Pb on Al's site in Al4Sb3As in P-43m (an ordered alloy) was studied in r²SCAN+rVV10, where its Pb–Sb nearest-neighbour bond length for charge -1 equals 2.94 angstrom and its Pb dopant offset from the lattice site at q = -1 equals 0.32 angstrom.